Compound  Symmetry  Case  Functional  Mean electron mass [m_e]
strontium tungsten oxide  I41/a  at p = 6 GPa  DFT (PBE)  3.17
Ba2ZnBiSb  Ima2  +2.4% (100) biaxial strain, out-of-plane dimension fixed  DFT (PBE)  0.68